Simulation summary

With r2SCAN+rVV10 on rev-vdW-DF2 geometries, we obtain for an ordered monolayer of the aminosilane C14H16F17NSi (O-H* + R-SiMe2(NMe2) → O-SiMe2R* + HNMe2, R = 1H,1H,2H,2H-perfluorodecyl) on hydroxylated m-ZrO2(-111), 4.5 bridging OH groups per nm² (Γ = 2.25 molecules nm⁻², 1/cell) (remark: not checked against measurements) a ΔE_rxn per molecule (vs uncoated surface + gas, negative if favourable) of -1.69 eV.
With r2SCAN+rVV10 on rev-vdW-DF2 geometries, we obtain for an ordered monolayer of the amine C10H6F17N (R-NH2 → RNH2*, R = 1H,1H,2H,2H-perfluorodecyl) on bare Ta(110) substrate (Γ = 3.26 molecules nm⁻², 1/cell) (remark: not checked against measurements) a ΔE_rxn per molecule (vs uncoated surface + gas, negative if favourable) of -1.96 eV and a surface work function prior to functionalisation of 4.99 eV.
With optB88-vdW on rev-vdW-DF2 geometries, we obtain for an ordered monolayer of the alkyne C6H10 (R-C≡CH → RCC* + ½ H2, R = butyl) on bare Ag(111) substrate (Γ = 3.97 molecules nm⁻², 2/cell) (remark: not checked against measurements) a ΔE_rxn per molecule (vs uncoated surface + gas, negative if favourable) of -0.48 eV.
With optB88-vdW on rev-vdW-DF2 geometries, we obtain for an ordered monolayer of the amine C18H39N (R-NH2 → RNH2*, R = octadecyl) on bare (10-10)-oriented GaN surface (Γ = 2.43 molecules nm⁻², 2/cell) (remark: not checked against measurements; protons moved, so the layer isn't quite the equation's product) a ΔE_rxn per molecule (vs uncoated surface + gas, negative if favourable) of -4.03 eV.
With r2SCAN+rVV10 on rev-vdW-DF2 geometries, we obtain for an ordered monolayer of the sulfonic acid C10H5F17O3S (R-SO3H → RSO3* + ½ H2, R = 1H,1H,2H,2H-perfluorodecyl) on bare (100)-oriented TiN surface (Γ = 3.2 molecules nm⁻², 2/cell) (remark: not checked against measurements) a ΔE_rxn per molecule (vs uncoated surface + gas, negative if favourable) of -3.83 eV and a surface work function prior to functionalisation of 2.79 eV.
Calculations on an ordered monolayer of the alcohol C4H10O (R-OH → RO* + H*, R = butyl, H* on a surface anion) on uncovered (110) surface of GeO2 with the rutile structure (Γ = 2.8 molecules nm⁻², 1/cell) with BEEF-vdW on rev-vdW-DF2 geometries (remark: not checked against measurements; sensitive to the slab's thickness) yield a ΔE_rxn per molecule (vs uncoated surface + gas, negative if favourable) of -1.32 eV.
Calculations on an ordered monolayer of the thiol C12H23F3S (R-SH → RS* + ½ H2, R = 12,12,12-trifluorododecyl) on bare Al(111) substrate (Γ = 3.63 molecules nm⁻², 1/cell) with optB88-vdW on rev-vdW-DF2 geometries (remark: not checked against measurements; a thicker slab binds a little more weakly) yield a ΔE_rxn per molecule (vs uncoated surface + gas, negative if favourable) of -2.70 eV.
With rev-vdW-DF2, we obtain for an ordered monolayer of the silanetriol C6H8O3Si (O-H* + R-Si(OH)3 → O-Si(OH)2R* + H2O, R = phenyl) on hydroxyl-terminated α-Al2O3(1-102) (4.1 terminal + 4.1 bridging OH per nm²) (Γ = 4.11 molecules nm⁻², 2/cell) (remark: not checked against measurements; the silanes aren't cross-linked; protons moved, so the layer isn't quite the equation's product) a ΔE_rxn per molecule (vs uncoated surface + gas, negative if favourable) of -2.27 eV and an energy change per unit area on reaction of the gas with the uncoated surface (negative if energy is released) of -9.3 eV/nm².
With r2SCAN+rVV10 on rev-vdW-DF2 geometries, we obtain for an ordered monolayer of the amine C12H27N (R-NH2 → RNH2*, R = dodecyl) on unpassivated (10-10) face of wurtzite ZnO (Γ = 4.47 molecules nm⁻², 3/cell) (remark: not checked against measurements) a ΔE_rxn per molecule (vs uncoated surface + gas, negative if favourable) of -2.31 eV.
Calculations on an ordered monolayer of the carboxylic acid C11H5F17O2 (R-COOH → RCOO* + ½ H2, R = 1H,1H,2H,2H-perfluorodecyl) on bare Ir(111) substrate (Γ = 2.62 molecules nm⁻², 1/cell) with optB88-vdW on rev-vdW-DF2 geometries (remark: not checked against measurements; a thicker slab probably binds a little more strongly) yield a ΔE_rxn per molecule (vs uncoated surface + gas, negative if favourable) of -1.86 eV.
With rev-vdW-DF2, we obtain for an ordered monolayer of the aminosilane C16H34F3NSi (O-H* + R-SiMe2(NMe2) → O-SiMe2R* + HNMe2, R = 12,12,12-trifluorododecyl) on 4H-SiC(0001) slab whose top Si atoms each carry one OH (Γ = 2.44 molecules nm⁻², 1/cell) (remark: not checked against measurements; on the hexagonally stacked one of this polytype's two terraces) a ΔE_rxn per molecule (vs uncoated surface + gas, negative if favourable) of -0.97 eV and an energy change per unit area on reaction of the gas with the uncoated surface (negative if energy is released) of -2.4 eV/nm².
With optB88-vdW on rev-vdW-DF2 geometries, we obtain for an ordered monolayer of the thiol C4H10S (R-SH → RS* + ½ H2, R = butyl) on bare Ti(0001) substrate (Γ = 3.85 molecules nm⁻², 2/cell) (remark: not checked against measurements; r2SCAN+rVV10's magnetism here may be an artefact; without spin, though the layer may be magnetic) a ΔE_rxn per molecule (vs uncoated surface + gas, negative if favourable) of -3.27 eV.
With r2SCAN+rVV10 on rev-vdW-DF2 geometries, we obtain for an ordered monolayer of the silanetriol C6H3F5O3Si (O-H* + R-Si(OH)3 → O-Si(OH)2R* + H2O, R = pentafluorophenyl) on β-Si3N4(0001) with 6.0 OH and 6.0 NH per nm² (4 molecules per nm², 2 per cell) (remark: not checked against measurements; the silanes aren't cross-linked; the uncoated surface has a lower, rebuilt form) a ΔE_rxn per molecule (vs uncoated surface + gas, negative if favourable) of -0.88 eV.
Calculations on an ordered monolayer of the carboxylic acid C12H24O3 (R-COOH → RCOO* + ½ H2, R = 11-hydroxyundecyl) on bare Pt(111) substrate (Γ = 3.75 molecules nm⁻², 1/cell) with optB88-vdW on rev-vdW-DF2 geometries (remark: not checked against measurements) yield a ΔE_rxn per molecule (vs uncoated surface + gas, negative if favourable) of -1.58 eV.
Calculations on an ordered monolayer of the phosphonic acid C18H39O3P (R-PO(OH)2 → RPO3H* + ½ H2, R = octadecyl) on bare CoSi2(111), ending in a Si-Co-Si trilayer (4.1 molecules per nm², 2 per cell) with rev-vdW-DF2 (remark: not checked against measurements; a proton has passed between the heads, so the equation gives their average form; includes a rearrangement of the surface) yield a ΔE_rxn per molecule (vs uncoated surface + gas, negative if favourable) of -3.48 eV and an energy change per unit area on reaction of the gas with the uncoated surface (negative if energy is released) of -14.3 eV/nm².